Computed values

Within r2SCAN+rVV10, the band of the Ge-B stretch of BH2 bonded to Ge (one mode per cell) at the reacting site after the step BH3(g) → BH2* + H* (at neighbouring atoms of two dimers in one row (bare Si and bare Ge)) on clean Si(001)-(2×1) surface (lateral cell size 2.4 nm²) (remark: not checked against measurements; this method's intensities are noisy on Si and Ge, and weak ones by twofold or more; the product may have lower forms) is found to have an integrated IR absorption intensity per cell, polarised along the surface normal of 2.0 km/mol. A vacancy of O in monoclinic HfO2 (P21/c) (on the O site with 3 Hf neighbours at a mean 2.08 Å, net spin 0 μB at charge +2 and 1 μB at charge +1) was studied in DD-r2SCAN (remark: such barriers missed their lab check, and real ones can be far lower), where its nonradiative electron capture barrier in the Marcus approximation, charge state +2 before capture equals 0.29 eV. An O atom (bonded to 2 In and 1 Ga; 3.29 Å from the defect) at an O vacancy (charge 0; the missing O was bonded to 3 In and 1 Ga; nearest metals Ga at 1.4 Å, In at 1.8 Å, In at 2.3 Å, In at 2.9 Å and Ga at 3.7 Å) in a-In–Ga–Zn–O with cation ratio In:Ga:Zn = 3:2:1 was studied in r²SCAN (remark: such values missed their lab check; a learned potential made the glass; the structure isn't a minimum in HSE06), where its NQCC C_Q for ¹⁷O equals 5.61 MHz and its electric-field-gradient (EFG) asymmetry η equals 0.72. Within RPBE on r2SCAN geometries, V_Mo migration in MoP (P-6m2) (self-diffusion, element-rich limits from the pure elements or the onset of spontaneous vacancy formation, other compounds neglected) (remark: the same calculation in r2SCAN missed its lab check; a structure wasn't relaxed in its final electronic state; a saddle isn't fully relaxed; diffusion in real samples may be far faster) is found to have a Q with thermal equilibrium vacancies (Mo-rich limit) of 5.91 eV and a Q with thermal equilibrium vacancies (P-rich limit) of 4.66 eV. Within PBEsol on HSE06 geometries, the model's 8 Si atoms bonded to two P and two Si in the Si in a stack of coherent GaP/Si(001) heterostructure with GaP strained to the substrate (remark: atoms' shifts narrowly missed their lab check; one small model of the interface; the frozen core made Si's shifts 12% too large in test molecules) is found to have a mean initial-state Si 2p BE shift vs. the mean line inside the Si of 0.74 eV, a lowest initial-state contribution to the Si 2p chemical shift from the mean peak position inside the silicon of 0.72 eV and a maximum initial-state Si 2p core-level shift relative to the mean line inside the Si of 0.76 eV. The reaction AsH3(g) → AsH2* + H* (dissociative adsorption) at the two atoms of one dimer (bare As and bare As) on clean InAs(001) β2(2×4) (for a top dimer in a 2.96 nm² periodic cell) was studied in r2SCAN+rVV10 (remark: the saddle may be that of another motion), where its zero-point correction to the activation barrier (from an intermediate) equals -0.02 eV and its ΔZPE of the transition state relative to the separated reactants equals -0.07 eV. Within RPBE//r2SCAN+rVV10, the etch step (*O)3SnF + HCl(g) → (*O)2SnClF···*OH (HCl adding across the Sn-O back bond; Sn in place of the reacting Si atom) on OH-terminated SiO2(101) (α-cristobalite, single silanols, 4.9 OH nm⁻²) (periodic slab with a lateral area of 1.63 nm²) (remark: r2SCAN+rVV10 missed its lab check on barriers) is found to have an E_act (adsorbed reactants → TS) of 0.33 eV, a relative TS energy (separated reactants = 0) of 0.19 eV and a reverse barrier of 0.72 eV. Within r2SCAN+rVV10, tetrakis(dimethylamido)hafnium adsorbed on a full inhibitor layer of hexafluoroacetylacetone (enol) (bound by Hhfac → C5HO2F6* + ½ H2; 2.5 per nm²), less one molecule per cell, on bare Ru(0001) (1.57 nm² cell) is found to have a d(Hf_mol···F_inh), shortest of 2.71 Å, a z-position of the precursor Hf relative to the top heavy atom of the undisturbed layer of 0.8 Å and a net Bader charge on the adsorbed molecule of 0.54 e. the gas-phase reaction SiH2Me2 → SiHMe2 + H was studied in a collision-limit estimate on ωB97M(2)//PBE0-D3(BJ) (remark: not checked against measurements), where its common logarithm of an upper bound on the high-pressure-limit rate constant in s⁻¹ at 200 °C equals -26.3, its common logarithm of an upper bound on the high-pressure-limit rate constant in s⁻¹ at 300 °C equals -18.7 and its common logarithm of an upper bound on the high-pressure-limit rate constant in s⁻¹ at 400 °C equals -13.4. An O vacancy (charge +1; the missing O was bonded to 1 Ga and 2 Zn; nearest metals Ga at 1.6 Å, Zn at 2.0 Å, Zn at 2.4 Å, Ga at 2.7 Å and Ga at 2.7 Å) in a-InGaZnO4 model prepared by cooling at 270 K/ps was studied in HSE (remark: not checked against measurements; a learned potential made the glass), where its excess energy over the mean of the next higher and next lower charge states (positive means never the ground state) equals 0.64 eV. Within r²SCAN, an O atom (bonded to 3 In and 1 Zn; 2.94 Å from the defect) at an O vacancy (charge 0; the missing O was bonded to 3 In and 1 Zn; nearest metals Zn at 1.9 Å, In at 2.1 Å, In at 2.2 Å, In at 2.7 Å and Zn at 3.3 Å) in amorphous In-Zn mixed oxide with a molar In-to-Zn ratio of 1:1 (remark: such values missed their lab check; a learned potential made the glass; the structure isn't a minimum in HSE06; it may ionize in a larger cell) is found to have a NQCC C_Q for ¹⁷O of -2.59 MHz and an electric-field-gradient (EFG) asymmetry η of 0.38. A Ge substitutional on Si in α-Si3N4 (6c Wyckoff site, 4 N neighbors, mean distance 1.74 Å) was studied in r²SCAN (remark: this charge state isn't settled), where its r_min(Ge–N), charge state q = +1 equals 1.80 Å and its off-centre displacement of the Ge atom at charge +1 equals 0.11 Å. An O atom (neighbours Zn at 1.91 Å (which has 4 O), Zn at 1.97 Å (4 O), Zn at 2.01 Å (4 O), Ga at 2.15 Å (5 O); 2.49 Å from the defect) at interstitial H (charge 0; as H on metal; nearest metals Zn at 1.7 Å, In at 2.0 Å, Zn at 2.8 Å, Zn at 2.9 Å and Zn at 3.0 Å) in a-In–Ga–Zn–O with cation ratio In:Ga:Zn = 2:1:3 was studied in HSE06 on r2SCAN geometries (remark: a learned potential made the glass; the structure isn't a minimum in HSE06; this form is never the stable one in HSE06), where its ¹⁷O a_iso equals -16.0 MHz, its smallest-magnitude principal component of the oxygen-17 hyperfine interaction equals 0.5 MHz, its intermediate-magnitude principal value of the ¹⁷O hyperfine tensor equals 0.7 MHz and its ¹⁷O hyperfine coupling A_zz (largest-magnitude principal value) equals -49.1 MHz. The reaction Hf(MeCp)2Me(OMe) → Hf(MeCp)2(OMe)* + Me* (Hf(MeCp)2Me(OMe) = methoxo(methyl)bis(methylcyclopentadienyl)hafnium) on amorphous Al2O3 with 7.2 OH/nm² (A = 2.22 nm², P = 10 Pa) was studied in transition-state theory on HSE06-D3(BJ)//r2SCAN+rVV10 (remark: r2SCAN+rVV10 missed its lab check on sticking probabilities; includes a rearrangement of the surface; one patch of a glass that a learned potential made; other bonds change too; the product can fall back, so it assumes a further step that takes 1 s; the slab has a lower form; with estimated vibrations), where its log10 of the site-normalized net reaction rate in s⁻¹ at 150 °C, with competing channels neglected equals -8.6, its log10 of the site-normalized net reaction rate in s⁻¹ at 250 °C, with competing channels neglected equals -10.5, its log10 of the site-normalized net reaction rate in s⁻¹ at 350 °C, with competing channels neglected equals -11.8 and its log10 of the site-normalized net reaction rate in s⁻¹ at 450 °C, with competing channels neglected equals -12.8. A Zn atom (bonded to 4 O; 2.34 Å from the defect) at an O vacancy holding one H (charge +1; as H on metal; the missing O was bonded to 1 In and 3 Zn; nearest metals In at 1.9 Å, Zn at 2.0 Å, Zn at 2.0 Å, Zn at 2.3 Å and Zn at 3.4 Å) in amorphous In-Zn oxide (In:Zn = 1:3) was studied in LAK on r2SCAN geometries (remark: such values missed their lab check; a learned potential made the glass; includes a lasting rearrangement of the glass), where its ⁶⁷Zn C_Q equals 23.9 MHz. An H atom (neighbours Zn at 1.66 Å (which has 3 O), Zn at 1.78 Å (3 O), Zn at 2.01 Å (2 O); nearest O at 2.77 and 2.79 Å) at an O vacancy holding one H (charge -1; as H on metal; the missing O was bonded to 1 Ga and 3 Zn; nearest metals Zn at 1.4 Å, Zn at 1.9 Å, Zn at 2.0 Å, Ga at 2.3 Å and Zn at 3.3 Å) in amorphous Ga-Zn mixed oxide with a molar Ga-to-Zn ratio of 1:5 was studied in r²SCAN (remark: such values missed their lab check, which had only other elements; a learned potential made the glass; it may ionize in a larger cell; metals trap two of the electrons, and in HSE06 such forms are almost never as stable as charge +1), where its ²H C_Q equals 0.053 MHz and its electric-field-gradient (EFG) asymmetry η equals 0.52.